First-principles data

| compound | symmetry | functional | result |
|---|---|---|---|
| ordered Hf0.5Ti0.5S2 | #10 | HSE06 with spin–orbit coupling | undoped conductivity over relaxation time (best conducting, 600 K) 0.00040 ×10¹⁸ per Ω m s; undoped conductivity over relaxation time (best conducting, 900 K) 0.027 ×10¹⁸ per Ω m s; undoped conductivity over relaxation time (second, 600 K) 0.00035 ×10¹⁸ per Ω m s; undoped conductivity over relaxation time (second, 900 K) 0.021 ×10¹⁸ per Ω m s; undoped conductivity over relaxation time (third, 600 K) 0.00029 ×10¹⁸ per Ω m s; undoped conductivity over relaxation time (third, 900 K) 0.020 ×10¹⁸ per Ω m s |
| monoclinic gallium sesquiselenide | - | r2SCAN with spin–orbit coupling | undoped conductivity over relaxation time (best conducting, 900 K) 0.00044 ×10¹⁸ per Ω m s; undoped conductivity over relaxation time (second, 900 K) 0.00029 ×10¹⁸ per Ω m s; undoped conductivity over relaxation time (third, 900 K) 0.00023 ×10¹⁸ per Ω m s |